Computed values

According to r²SCAN+D3(BJ)-ATM, the (010) surface of Sc2Se3 in P21/m (3.8 Å film) has an ionization potential of 6.3 eV. According to PBEsol+DMFT, Pt on the Mn site in Ca₂MnO₆Sb in P2₁/m, No. 11 (1 in 4) (remark: not the ground state) has a largest persistent d-electron local moment in the paramagnet of 4.668 Bohr magnetons and a largest instantaneous d-shell magnetic moment of 4.704 Bohr magnetons. According to PBEsol, the (100) surface of Nb2NiGe2 in C2/m (17.1 Å film) has an E_surf of 2.0 J/m². At the HSE06 level, Pd₃S₂ in R32, No. 155 shows a computed band gap E_g of 0.0 eV.